Within r²SCAN+SOC, Al substituting for B in Mg2B in #164 (1 in every 18 substituted) (remark: doubtful: it includes the strain energy of another functional's geometry) is found to have a ΔE_sub of 2.7 eV.
Within HISS, a two-dimensional crystal of PtHf2Se4Te2 in #8 (thickness of 2 layers) is found to have a theoretical bandgap energy of 1.0 eV.
MnFeNiGa in F-43m was studied in DFT-PBEsol, where its cell volume per atom equals 11 Å³/atom.
The (11-20) surface of InAuSb2 in P3m1 (6.4 Å film) was studied in DFT-r2SCAN, where its surface formation energy equals 0.3 J/m2.
Ni substituting for Pb in rock-salt PbSe (1 in every 16 substituted) was studied in DFT (LDA), where its net spin magnetisation per cell equals 2 μB and its highest spin moment of any atom equals 1.174 μB.
PbCdS2 in #12 was studied in DFT-HSE06, where its compression modulus equals 63 GPa.
Within DFT-r2SCAN, a neutral Au-on-Sc antisite in Au4VSc in #123 (pure-element reservoirs, 24-atom supercell) is found to have a ΔE_f of 3.0 eV.
The (001) surface of Ru5PdGa6 in Immm (19.1 Å film) was studied in DFT-r2SCAN, where its electronic DOS in a window of about ±0.2 eV centered on the Fermi energy equals 0.672 states/eV per atom.